First-principles data

LaScGe (space group I4/mmm) by r2SCAN -> average volume per atom 26.1 Å³ per atom
CaAl₁₂Si₄O₂₇ (space group P3̄) by r2SCAN -> ΔEf -3.23 eV atom⁻¹
CsMgI₃ (space group P6₃/mmc) by r2SCAN+rVV10 -> net magnetic moment μ 0.00 μ_B/atom
La7Te8 (space group Fm-3m), (100) surface by r2SCAN+rVV10 -> γ_surf 0.56 J/m^2